## Au2CrO2 (P-3m1, No. 164), (0001) plane strained biaxially by +0.5%
r²SCAN results
spin polarisation near the Fermi level: 85.33 %
largest spin moment on one atom: 2.425 μB
energy relative to the unstrained cell: 0.583 meV/atom
mean in-plane stress, positive in tension: 1.442 GPa

## LuCo2Ge2 (I4/mmm, No. 139)
WC results
density of states within about 0.2 eV of the Fermi level: 0.586 states/eV per atom

## NbWRu6Si4 (I4/mmm, No. 139)
r²SCAN results
density of states within about 0.4 eV of the Fermi level: 0.464 states/eV per atom

## LiNaMoSe4 (I-4, No. 82)
GGA-PBEsol results
lowest optical phonon at the zone centre (negative if imaginary): -27.70 cm⁻¹
mean electronic relative permittivity: 4.933
long-wavelength refractive index (mean over directions): 2.221

## HfGeO4 (I41/amd, No. 141)
r2SCAN+D3(BJ) results
electron effective mass: 0.47 electron masses

## Ba4CuZn (P4/mmm)
GGA-PBEsol results
phonon-limited resistivity at 300 K: 63.6 μΩ cm

## Li2CdSiSe4 (I-42m)
GGA-PBEsol results
hole mass (harmonic mean over directions): 1.208 m_e
shear modulus (Hill average): 14.63 GPa
Young's modulus (Hill average): 38.90 GPa
elastic constant C11: 56.71 GPa
elastic constant C12: 38.30 GPa

## ordered Ba0.5Sr0.5InN (Imma, No. 74)
rev-vdW-DF2 results
formation energy: -0.52 eV per atom

## Ca5Mg3Si4 (P-43m, No. 215)
DFT-LDA results
electron effective mass: 0.78 electron masses

## MoCr7 (I4/mmm, No. 139), (001) plane strained biaxially by +2%
r²SCAN results
remark: without LO-TO splitting
highest zone-center phonon: 341 cm⁻¹

## HfCoAl5 (P4/mmm, No. 123)
r²SCAN results
volume: 15.8 Å³ per atom

## LuIrF6 (R-3, No. 148)
PET-OMat-S (machine-learned potential) results
bulk modulus: 19 GPa

## Ba3Se2Te (P-3m1, No. 164), using the Pb3Se2Te cell parameters
GGA-PBEsol results
mean distance to the nearest neighbour: 3.084 Å
mean distance from the Ba site to its 6 nearest neighbours: 3.108 Å

## Cu3TaS2Te2 (Cmm2, No. 35)
DSH results
calculated band gap: 2.21 eV

## B3PAsSb (P3m1), at 8 GPa
HSE results
calculated band gap: 0.99 eV

## CsH2I (Pmmn)
r2SCAN+D3(BJ) results
density: 3.549 g/cm³
mean distance to the nearest neighbour: 1.962 Å
lattice constant a: 5.448 Å
lattice constant b: 5.632 Å
lattice constant c: 7.986 Å
mean distance from the Cs site to its 2 nearest neighbours: 3.258 Å

## ordered InSb0.5As0.5 (P4/mmm, No. 123)
GGA-PBEsol results
volume: 25.1 Å³ per atom

## SrAg2Zn2 (I4/mmm)
PET-MAD-S 1.6 (machine-learned potential) results
elastic constant C44: 21.80 GPa
Poisson's ratio (Hill average): 0.360
longitudinal speed of sound in a polycrystal: 3.324 km/s
transverse speed of sound in a polycrystal: 1.556 km/s
elastic Debye temperature: 187.3 K

## Ti3Mn2Pd (P4/mmm, No. 123), using the Hf3Mn2Pd cell parameters
GGA-PBEsol results
remark: without LO-TO splitting
highest zone-center phonon: 295 cm⁻¹

## ordered Ta0.5Nb0.5Mn (P4/mmm, No. 123)
GGA-PBEsol results
calculated band gap: 0.00 eV

## SnSiO4 (Cmmm), +1% biaxial strain in the (010) plane
DD-RSH-CAM results
calculated band gap: 5.25 eV

## Pb7S2SeTe4 (R3m, No. 160)
r²SCAN results
remark: doubtful
electron effective mass: 0.21 electron masses

## In2Al2NSb3 (P-4m2, No. 115)
GAM results
formation energy: 0.44 eV per atom

## Cs4AuCuAs2 (C2/m, No. 12), at 6 gigapascals
r²SCAN results
volume: 29.3 Å³ per atom